DFT results

crystal	symmetry	system	theory	remark	result
TiAlN	I-4m2	-	DFT-PBEsol	-	calculated band gap 0.00 eV
tetragonal YC2	I4/mmm	Lu substituting for Y, 1 in 8	DFT-PBEsol	-	substitution energy 0.18 eV
Ti2Ni	#227	Nb on the Ni site, site fraction 1/8	DFT-PBEsol	-	density of states within about 0.4 eV of the Fermi level 1.256 states/eV per atom
Y4PtIn3	-	(110) film, about 10 Å thick (on the ordered crystal's own axes), with La for the outermost Y	DFT-r2SCAN	-	density of states within about 0.2 eV of the Fermi level 0.652 states/eV per atom
ZnGeH6	#148	Sb on the Zn site, site fraction 1/4	DFT-PBEsol	-	density of states within about 0.4 eV of the Fermi level 0.130 states/eV per atom
Y2S3	Pnma	(010) surface, 7.7 Å film	DFT-r2SCAN	-	electron affinity 3.70 eV
Na3Li2RuO4	#5	-	SevenNet-0 (machine-learned potential)	-	highest zone-centre vibration of the computed cell 534.0 cm⁻¹
Mg2FeTaO6	#146	neutral O vacancy (site 1 of 2), 40-atom supercell, referenced to the pure elements	DFT-PBEsol	not the ground state	formation energy 4.83 eV
Sn5GeSe6	C2/m	neutral Sn-on-Se antisite (site 2 of 2), 36-atom cell, from the pure elements	DFT (LDA)	doubtful	formation energy 1.59 eV
AuAgIn	P3m1	-	DFT-PBEsol	doubtful	density of states within about 0.4 eV of the Fermi level 0.294 states/eV per atom
Ti2VO6	#136	neutral Ti antisite on the vanadium site, 36-atom supercell, referenced to the pure elements	DFT-HSE06	doubtful: it includes the strain energy of another functional's geometry	formation energy -1.99 eV
MgScZr2	-	(110) film, about 9 Å thick	DFT-HSE06	-	work function 3.54 eV